When ThNiH4 [F-43m, no. 216] is calculated with r2SCAN, the volumetric mass density is 8.34 g/cm^3 and the atomization energy per atom is 3.77 eV atom⁻¹.